First-principles data

Within DFT-PBEsol, the zinc-containing Σ = 3 (112)[1-10] symmetrical tilt boundary in face-centred cubic Cu (solute coverage 1.6 atoms/nm²) (remark: the same calculation in r2SCAN missed its lab check) is found to have a segregation energy from its most stable site in bulk Cu (negative if bound) (most stable site) of -0.07 eV.